First-principles data

formula, space group, system, observed, functional, remark, result
TiO2, Pnma, "(001) slab, d_slab = 18.1 Å", "TiO2 (rutile, P42/mnm): mean surface energy = 2.2 J/m² (anhydrous surface)", SCAN, doubtful: it includes the strain energy of another functional's geometry, surface energy 0.88 J/m²
LuCd, -, "slab model of the (110) surface, approximately 13 Å thick", -, MS1, -, work function 3.84 eV